Computed values

Crystal  Symmetry  Case  Functional  Remark  Result
2H-WSe2 (P63/mmc) with Cl on 2.08% of the Se sites (6.7×10²⁰ cm⁻³)  -  bulk layered crystal, periodic array of neutral dopants, at the undoped r2SCAN+rVV10 lattice, no spin-orbit coupling  HSE06 on r2SCAN+rVV10 geometries  not checked against measurements  shift on doping of the lowest level into which the conduction band edge splits -0.144 eV; spectral weight of the lowest level into which the conduction band edge splits 43 %; shift on doping of the second-lowest level into which the conduction band edge splits -0.008 eV; spectral weight of the second-lowest level into which the conduction band edge splits 48 %
zircon (ZrSiO4)  -  interstitial hydrogen, spin magnetic moments of 0 and 1 μB in charge states +1 and 0, respectively  HISS  one charge is never the lowest (negative U); such values missed their lab check  relaxation energy (charge +1, from the geometry of charge 0) 0.99 eV; Huang Rhys factor (charge +1, from the geometry of charge 0) 16; effective phonon energy (charge +1, along the +1/0 configuration coordinate) 55 meV; relaxation energy (charge 0, from the geometry of charge +1) 0.96 eV; Huang Rhys factor (charge 0, from the geometry of charge +1) 16; effective phonon energy (charge 0, along the +1/0 configuration coordinate) 53 meV
dissociation of adsorbed Co(CH2CHCH2)(CO)3 into adsorbed Co(CH2CHCH2)(CO)2 and CO on the Co/Si-terminated CoSi(100) surface bearing 15.4 H atoms per nm²  -  surface cell area 1.56 nm²  harmonic transition-state theory on rev-vdW-DF2  this method missed its lab check on clean surfaces' barriers; an adsorbed state may be short-lived; may be too fast, as any rise to the separated fragments isn't counted  log10 of the forward rate constant in s⁻¹ (200 °C) 8.8; log10 of the forward rate constant in s⁻¹ (300 °C) 9.7; log10 of the forward rate constant in s⁻¹ (400 °C) 10.3
reaction Hf(NH3)CpCl* → Hf(NH2)CpCl* + H* on Hf/N-terminated HfN(100)  -  -  RPBE//rev-vdW-DF2  this method puts whole depositions too far uphill  reaction energy (each species adsorbed separately) -1.74 eV
reaction SiF4* → SiF3* + F* on Si-terminated IrSi(011) (axes b < a < c) precovered with 5.1 Cl per nm²  -  surface cell area 1.57 nm²  r2SCAN+rVV10//rev-vdW-DF2  not checked against measurements  reaction energy (each species adsorbed separately) -0.03 eV
SiO2/Si(111) interface  -  Si atom (bonded to 1 H at 1.47 Å and 3 O at 1.63 to 1.65 Å; 1.6 Å from the defect's centre; 2.6 Å into the amorphous SiO2 from the interface) at an O dangling bond (backed by one Si) (charge +1; 4.2 Å into the amorphous SiO2 from the interface) in a stack  DFT-HSE06  one small model of the interface; atoms move off their sites; the defect has rebonded away from its first site  intrinsic-atomic-orbital (IAO) charge of Si (ground state) 1.59 e
splitting of adsorbed AlCl3 into adsorbed AlCl2 and one chlorine adatom on Al-terminated RuAl(100) with aluminum predeposited at an areal density of 14.9 atoms/nm²  -  surface cell area 1.07 nm²  r2SCAN+rVV10//rev-vdW-DF2  the same calculation in rev-vdW-DF2 missed its lab check on clean surfaces' barriers; the layer is metastable; the clean surface's value is doubtful  energy of the transition state less that on the clean surface, both relative to the gas 0.69 eV
clean titanium (0001) surface  -  ordered monolayer of the thiol C12H26S (R-SH → RS* + ½ H2, R = dodecyl)  optB88-vdW on rev-vdW-DF2 geometries  not checked against measurements; r2SCAN+rVV10's magnetism here may be an artefact; a small difference, which magnifies errors; at one density or more, without spin, though the layer may be magnetic  reaction energy per added molecule (on going from 3.85 to 4.49 per nm², negative if favourable) -3.5 eV; reaction energy per added molecule (on going from 4.49 to 5.39 per nm², negative if favourable) -4.5 eV
C-substituted AlAs (F-43m, As-site dopant fraction 6.25%, dopant concentration 1.4×10²¹ cm⁻³)  -  neutral dopants in a periodic supercell, undoped r2SCAN lattice parameters  DFT-r2SCAN  not checked against measurements  change from spin-orbit coupling in the Fermi level's depth in the band (undoped host with as many holes in rigid bands) 0.087 eV
formation of Mo(NH3)(PF3)2* and PF3* from Mo(NH3)(PF3)3* on the Mo/N-terminated (001) facet of β-phase Mo2N  -  -  optB88-vdW//rev-vdW-DF2  the same calculation in rev-vdW-DF2 missed its lab check; a lower path, on which other bonds change too, may exist; only an estimate, as no saddle converged  activation barrier from the adsorbed reactant 0.48 eV
bare monoclinic HfO2(-111)  -  one impact of a neutral 25 eV Br atom, incident along the normal, on a line that passes 0.80 Å from O 1.2 Å below the top and 1.59 Å from Hf 1.2 Å below the top, slab at 0 K, at the moment of the greatest force on the projectile  PBEsol on r2SCAN geometries  not checked against measurements; one trajectory, not a mean  potential energy (relative to the slab at rest and the projectile far away) 9.91 eV
InGaZnO4 (R3m) containing 3.1×10²¹ cm⁻³ of Sb_Zn defects (25% of Zn sites)  -  crystal with Ga and Zn in different layers, neutral dopants repeated periodically, lattice constants of the undoped crystal (r2SCAN), site symmetry 1, SOC excluded  LAK on r2SCAN geometries  not checked against measurements; the host is distorted throughout the cell; another form is close in energy, and other methods may prefer it  shift on doping of the lowest level into which the conduction band edge splits -1.642 eV; spectral weight of the lowest level into which the conduction band edge splits 32 %; shift on doping of the second-lowest level into which the conduction band edge splits 0.755 eV; spectral weight of the second-lowest level into which the conduction band edge splits 59 %
otherwise clean GaN(10-10), strained by +1.5% in its plane  -  reaction NH3(g) + CH3* → NH2* + CH4(g) (exchange with a surface group; the molecule's H atom bonds to the surface group's C atom, and the rest of the molecule stays on the surface) at a surface Ga atom, a neighbouring N bears H, 1.35 nm² cell  RPBE//r2SCAN+rVV10  not checked against measurements; includes a rearrangement after desorption  desorption energy of the gaseous product -0.62 eV
amorphous In-Ga-Zn oxide (In:Ga:Zn = 1:2:1)  -  O atom (bonded to 2 In and 1 Zn; 3.11 Å from the defect) at an O vacancy (charge 0; the missing O was bonded to 2 In, 1 Ga and 1 Zn; nearest metals Zn at 1.7 Å, In at 2.1 Å, In at 2.1 Å, Ga at 2.5 Å and In at 3.3 Å)  HSE06 on r2SCAN geometries  such values missed their lab check; a learned potential made the glass  quadrupole coupling C_Q of ¹⁷O 4.75 MHz
bare α-Al2O3(0001)  -  reaction AlCl3(THF)2* + 3 H* (on O) → Al vacancy holding 3 H + AlCl3(THF)2(g) at a top Al atom (originally bonded to 3 O), 1.37 nm² cell  HSE06-D3(BJ)//r2SCAN+rVV10  not checked against measurements; a state may be metastable; crowded by its periodic images  desorption energy of the etch product 3.18 eV
W(110)/m-HfO2(010)/W(110) stack with 5.6 extra O atoms per nm²  -  O atom (bonded to 1 W at 1.96 Å and 2 Hf at 2.04 to 2.36 Å; 2.4 Å from the defect's centre; 2.2 Å into the monoclinic HfO2(010) from the electrode's outer plane) at interstitial O (1.3 Å outside the electrode's outer plane) in a stack  LAK ΔSCF on r2SCAN geometries  atoms' shifts narrowly missed their lab check; one small model of the interface  core-level O 1s binding-energy shift (relative to the same atom without the defect) -0.20 eV
amorphous Si3N4 with 4.3 NH2 and 4.3 NH per nm²  -  band of the N-H stretch of NH bonded to two Si (one mode per cell) at the reacting site before the step N-H* + Hf(NMe2)4 → N-Hf(NMe2)3* + HNMe2, 1.2 nm² cell  rev-vdW-DF2  such values missed their lab check in r2SCAN+rVV10; one small patch, and a learned potential made the glass  harmonic wavenumber 3443 cm-1
C_Si defect near the SiO2/4H-SiC interface, polar-face model 3  -  3.2 Å inside 4H-SiC from interface 1, where its Si face (0001) meets SiO2, site bonded to 4 C  DFT-r2SCAN  one site in one model; the same calculation in HSE06 missed its lab check  effective correlation energy U (charge 0) 2.51 eV
wet-etch step in which H3PO4 in water breaks the Si-F bond of Si(OH)3-F  -  3 extra explicit H2O, [etchant] = 1 M, associative pathway  r2SCAN-D4/SMD//B3LYP-D4  this method missed its lab check  Gibbs energy of the intermediate relative to the separated reactants (adduct, 25 °C) 11.8 kJ/mol
single H2 molecule on a pristine free-standing 1H-MoS2 monolayer  -  -  r2SCAN+rVV10  r2SCAN+rVV10 missed its lab check on the few such cases measured; assumes that the spin changes freely; the gas bonds to the opening on its way, and may stay there; the molecule splits and forms again on the way  barrier to pass through the sheet from its physisorption well 4.35 eV
W on Ga's site with added H near the interface of amorphous Al2O3 on β-Ga2O3(-201)  -  2.3 Å deep, β-Ga2O3 side of interface 1  DFT-r2SCAN  one site in one model; the passivant doesn't stay bonded at the defect; its depth differs with its charge; not checked against measurements  binding energy (positive if bound) relative to interstitial H 4.3 Å into the β-Ga2O3 (Fermi level at the VBM of β-Ga2O3) -0.01 eV; binding energy (positive if bound) relative to interstitial H 4.3 Å into the β-Ga2O3 (Fermi level at mid-gap of β-Ga2O3) -0.01 eV; binding energy (positive if bound) relative to interstitial H 4.3 Å into the β-Ga2O3 (Fermi level at the CBM of β-Ga2O3) 0.17 eV
LaCl3(10-10)  -  reaction La* + 3 Cl* + HCOOH(g) → La vacancy + LaCl2(HCOO)(g) + HCl(g) at a top La atom (originally bonded to 8 Cl), 1.96 nm² surface cell  RPBE//r2SCAN+rVV10  r2SCAN+rVV10 missed its lab check on which materials etch  overall reaction energy per atom removed 2.09 eV
a Si vacancy with added 2 H near the interface of HfO2/SiO2 on Si0.75Ge0.25(001) strained to Si  -  3.1 Å into the Si0.75Ge0.25 from interface 1, the upper (001) face of Si0.75Ge0.25 against SiO2  DFT-HSE06  one site in one model; the defect moves or rebonds away from this site; not checked against measurements  binding energy (positive if bound) relative to 2 free H atoms (charge -2 before and after) 5.21 eV; binding energy (positive if bound) relative to 2 free H atoms (Fermi level at mid-gap of Si0.75Ge0.25) 6.19 eV; binding energy (positive if bound) relative to 2 free H atoms (Fermi level at the CBM of Si0.75Ge0.25) 5.47 eV
orthorhombic titanium disilicide  Cmcm, no. 63  interstitial rhenium  DFT-r2SCAN  not checked against measurements  solution energy (against bulk Re) 2.61 eV